Simulation summary

r2SCAN+D3(BJ) predicts that K₆H₂ClF₃ (space group #8) has an electron effective mass m* of 0.55 m_e. HSE06+D3 predicts that SbGaS₃ (space group #160) has an electron effective mass m* of 0.40 m_e. r2SCAN meta-GGA predicts that CaSn₂S₃ (space group #164) has an electron effective mass m* of 0.24 m_e. HSE06+D3(BJ) gives CTe2 (space group Pbcn) (at 0.5 GPa) an electron effective mass m* of 0.42 m_e. HSE06+D3(BJ) predicts that C₁₆Cl₈N₂ (space group #2) has an electron effective mass m* of 4.44 m_e. SCAN gives SnPb₃O₆ (space group #146) an electron effective mass m* of 0.79 m_e. r2SCAN+D3(BJ) predicts that AsSF (space group #4) has an electron effective mass m* of 0.68 m_e. r2SCAN meta-GGA gives Ba₂BiO₃F (space group #129) an electron effective mass m* of 0.65 m_e. r2SCAN meta-GGA predicts that Ba₂La₂Cu₂Se₃S₃ (space group #6) (+3% biaxial strain parallel to (001)) has an electron effective mass m* of 0.62 m_e. r2SCAN meta-GGA gives Hg₂NBr (space group #194) an electron effective mass m* of 0.28 m_e. MVS gives Au₂CdSiS₃Se (space group #8) an electron effective mass m* of 0.43 m_e. GLLB-SC gives WAlO₄ (space group #12) (remark: doubtful) an electron effective mass m* of 4.25 m_e. DFT (PBEsol) gives Nb₂Co₂SiGe (space group #115) an electron effective mass m* of 0.23 m_e. r2SCAN+rVV10 predicts that ZnMoO₄ (space group #15) has an electron effective mass m* of 3.97 m_e. DFT (PBEsol) predicts that Li₄Sr₄Bi₃Sb (space group #107) (under uniaxial strain of +0.75% in the [100] direction) (remark: doubtful) has an electron effective mass m* of 0.15 m_e. DFT-LDA gives Ga₅Al₃Se₅S₃ (space group #156) (at p = 1.5 GPa) an electron effective mass m* of 0.48 m_e.